Task: estimate the hybrid DFT (HSE06) result for Rb2CaZn2SeS3 (space group Cm).
Answer: B0 30 GPa

Task: estimate the DFT (PBEsol) result for PtIrSc₂ (space group P4/mmm).
Answer: B0 166 GPa

Q: What does DFT (PBEsol) give for Cu₃ZnS₄ (space group P4̄3m)?
A: The B0 is 91 GPa.

Task: estimate the PET-OMAD-S+D3(BJ) (machine-learned potential) result for Cu2HgGeTe4 (space group Pmn21).
Answer: B0 57 GPa

Q: What does PET-OMAD-S (machine-learned potential) give for Pd₃Pt₃Mo (space group P6₃/m)?
A: The B0 is 246 GPa.

Task: estimate the PET-OMat-S (machine-learned potential) result for GaIn₅N₄Sb₂ (space group Cm).
Answer: B0 77 GPa

Q: What does r2SCAN+rVV10 give for ZnTe (space group P4/nmm)?
A: The B0 is 22 GPa.
When ZnTe (cubic ZnS type, F-43m) is measured, the bulk modulus is 51 GPa (mean cation polyhedral modulus, equals crystal's by symmetry).

Task: estimate the DFT (r2SCAN) result for YCu2Si2 (space group Fmmm).
Answer: B0 125 GPa

Task: estimate the PET-OMat-S (machine-learned potential) result for Mo₂W₃V₃ (space group Immm).
Answer: B0 243 GPa

Q: What does MACE-MPA-0 (machine-learned potential) give for Pd₃Sc₂Mg (space group P3̄m1)?
A: The B0 is 93 GPa.

Q: What does PET-OMat-S (machine-learned potential) give for Cu₃Ni₇ (space group C2/m)?
A: The B0 is 189 GPa.

Task: estimate the DFT (PBEsol) result for AlIn₄P₄Sb (space group Imm2).
Answer: B0 64 GPa

Q: What does SevenNet-l3i5 (machine-learned potential) give for Y₆AsSb₅ (space group C2/m)?
A: The B0 is 62 GPa.

Q: What does DFT (PBEsol) give for Ga₄Mn₅V (space group P4/mmm)?
A: The B0 is 146 GPa.

Task: estimate the PET-MAD-S 1.6 (machine-learned potential) result for HgBe₂CdTe₄ (space group I4̄2m).
Answer: B0 48 GPa

Task: estimate the EAM (force field) result for Pt₃Co₂ (space group Fmmm).
Answer: B0 248 GPa

Q: What does PET-MAD-S 1.6+D3(BJ) (machine-learned potential) give for Cd2Zn2Te3S (space group Cm)?
A: The B0 is 48 GPa.

Task: estimate the SevenNet-l3i5 (machine-learned potential) result for Al₃GaCo₃ (space group R3̄m).
Answer: B0 147 GPa

Q: What does DFT (r2SCAN) give for Cu₂Ni₇ (space group P6̄2m)?
A: The B0 is 195 GPa.

Q: What does SevenNet-0 (machine-learned potential) give for Al₂TaZr₃C₂ (space group Cm)?
A: The B0 is 126 GPa.

Task: estimate the PET-OMat-S (machine-learned potential) result for Ag₂Au₆Mn (space group C2/m).
Answer: B0 118 GPa

Task: estimate the SevenNet-0 (machine-learned potential) result for Rh₃Lu₃Li₂NaSb₃ (space group Imm2).
Answer: B0 102 GPa

Q: What does DFT (PBEsol) give for GaInBaO₄ (space group Imma)?
A: The B0 is 123 GPa.

Task: estimate the DFT-LDA result for Zr3SiS8 (space group P-3m1).
Answer: B0 48 GPa